First-principles data

Compound & Space group & System & Theory & Remark & Result \\
\hline
(1 1 0)-oriented Au$_{5}$Y$_{4}$La surface & P4/mmm, #123 & 5.0 Å slab & r²SCAN & - & ⟨d$_{NN}$⟩ 2.906 Å; slab thickness between the outermost nuclei 2.871 Å; min. internuclear distance 2.868 Å \\
(1 0 0)-oriented MgLiCsS$_{2}$ surface & I$\bar{4}$m2, #119 & 8.3 Å slab & HSE06 & - & ⟨d$_{NN}$⟩ 2.618 Å; slab thickness between the outermost nuclei 10.03 Å; min. internuclear distance 2.342 Å \\
(0 0 1)-oriented Nb$_{2}$O$_{2}$F$_{3}$ surface & C2/c, #15 & 13.4 Å slab & r²SCAN & - & ⟨d$_{NN}$⟩ 1.972 Å; slab thickness between the outermost nuclei 14.74 Å; min. internuclear distance 1.835 Å \\
(11$\bar{2}$0)-oriented CuErGe surface & P6$_{3}$mc, #186 & 4.2 Å slab & PBEsol & - & ⟨d$_{NN}$⟩ 2.501 Å; slab thickness between the outermost nuclei 2.151 Å; min. internuclear distance 2.440 Å \\
(0 1 0)-oriented MoV$_{5}$ surface & C2/m, #12 & 8.5 Å slab & r²SCAN & - & ⟨d$_{NN}$⟩ 2.491 Å; slab thickness between the outermost nuclei 6.272 Å; min. internuclear distance 2.446 Å \\
VSn3SSe7 & Pm & sheet, 2 layers & r²SCAN+D3(BJ) & - & ⟨d$_{NN}$⟩ 2.593 Å; vertical distance between the top and bottom atoms 9.448 Å; average layer spacing d$_{avg}$ 6.148 Å \\
(0 0 1)-oriented gamma-MnO$_{2}$ surface & C2/m, #12 & 15.0 Å slab & HSE06 & not the ground state & ⟨d$_{NN}$⟩ 1.853 Å; slab thickness between the outermost nuclei 15.07 Å; min. internuclear distance 1.801 Å \\
Ti2NbB4 & Immm & (010) surface, 8.1 Å film & r²SCAN & - & ⟨d$_{NN}$⟩ 2.009 Å; slab thickness between the outermost nuclei 6.564 Å; min. internuclear distance 1.768 Å \\